Simulation summary

tetragonal Ta5Ru in P4/mmm, (1 1 0)-oriented surface, 6.8 Å film / HSEsol+SOC / WF: 4.8 eV
orthorhombic Ru8SeCl19Br4 in Amm2 / r2SCAN+D3(BJ)-ATM / density of states within about 0.4 eV of the Fermi energy: 0.669 states/eV per atom
monoclinic BaSn2Te3 in C2/c, (0 0 1)-oriented surface, 8.7 Å film / LDA (remark: doubtful) / E_surf: 0.4 J m-2
In5Al3As6Sb2 in P1 / PBE0 / calculated max. energy gap near EF: 1.485 eV / calculated highest occupied to lowest unoccupied eigenvalue gap: 1.485 eV
trigonal Ca2AsI in P3m1, As-site Sn, 11.1% Sn / r2SCAN / lattice parameter a: 4.506 Å / lattice parameter c: 8.022 Å / mean distance between the dopant and its 6 nearest neighbours: 3.116 Å / relative variation of the volume per atom: 2.091 %
cubic NaRaIrH6 in F-43m / HSE06 / calculated electronic band gap: 4.5 eV
perovskite YTiO3 / HSE06 / calculated max. energy gap near EF: 2.875 eV / calculated highest occupied to lowest unoccupied eigenvalue gap: 2.093 eV [measured: band gap = 1.0 eV (orthorhombic perovskite, Mott gap)]
hexagonal MgCdZnSe3 in P6_3mc, (10-10)-oriented surface, 7.2 Å film / LDA / conduction band minimum below the vacuum level: 4.2 eV